An O atom (bonded to 2 In, 1 Ga and 1 Zn; 3.26 Å from the defect) at an O vacancy (charge +2; the missing O was bonded to 2 In and 1 Zn; nearest metals In at 1.9 Å, In at 2.3 Å, Zn at 2.4 Å, Ga at 3.4 Å and Ga at 3.5 Å) in InGaZnO4 in the amorphous phase was studied in HSE06 on r2SCAN geometries (remark: such values missed their lab check; a learned potential made the glass; includes a lasting rearrangement of the glass), where its quadrupole coupling C_Q of ¹⁷O equals 3.89 MHz.
Within r2SCAN with semicore states, an O atom (bonded to 2 In and 1 Ga at 1.84 to 2.32 Å) in non-crystalline In–Ga–Zn oxide with [In]:[Ga]:[Zn] = 4:1:1 (pristine structure from quench run 4) (remark: such values missed their lab check; a learned potential made the glass; the sign means little, as η is near 1) is found to have a quadrupole coupling C_Q of ¹⁷O of 3.27 MHz.
Within r2SCAN meta-GGA, an O atom (bonded to 2 In and 1 Zn; 3.76 Å from the defect) at interstitial H (charge +1; as a hydroxyl; nearest metals Zn at 2.5 Å, In at 2.5 Å, Zn at 2.7 Å, In at 2.8 Å and Ga at 3.5 Å) in non-crystalline In–Ga–Zn oxide with [In]:[Ga]:[Zn] = 3:1:2 (remark: such values missed their lab check; a learned potential made the glass; includes a lasting rearrangement of the glass) is found to have a quadrupole coupling C_Q of ¹⁷O of 5.44 MHz and a field-gradient asymmetry η of 0.77.